Calculated properties

crystal	space group	case	method	remark	defect formation energy [eV]
Mo1 O6 W1	P4/nmm	neutral vacancy on the O sublattice (V_O) (next to 1 Mo), relative to the pure elements, supercell of 32 atoms	GGA-PBEsol	-	2.31
LaYTa2O8	P2	neutral La-on-Ta antisite (site 2 of 2), 24-atom cell, from the pure elements	GGA-PBEsol	-	4.74
ZnSe	I-4m2	neutral H interstitial, under +1.2% of biaxial strain in the (001) plane, 32-atom cell, Se-rich	r2SCAN+D3(BJ)	doubtful: it includes the strain energy of another functional's geometry	2.34
MgGeN2	P3m1	neutral N vacancy (next to 1 Ge), 36-atom cell, from the pure elements	WC	doubtful: it includes the strain energy of another functional's geometry	1.54
Al1 In3 O6	R3	neutral vacancy on the Al sublattice (V_Al), relative to the pure elements, supercell of 40 atoms	GGA-PBEsol	doubtful: it includes the strain energy of another functional's geometry	12.36
Al2 N1 P1	Cm	neutral Al-on-P antisite (Al_P), (10-10) biaxial strain ε = -2.25% (indexed on the ordered crystal's axes), 32 atoms per cell, elemental reference states	GGA-PBE	-	2.09
Pb5Sb	R32	neutral Pb vacancy (next to 10 Pb and 2 Sb), 24-atom cell, Pb-rich	GGA-PBEsol	-	0.45
SnSi4Ge5	Cm	neutral Ge vacancy (site 3 of 5), 30-atom cell, from the pure elements	GGA-PBEsol	-	1.28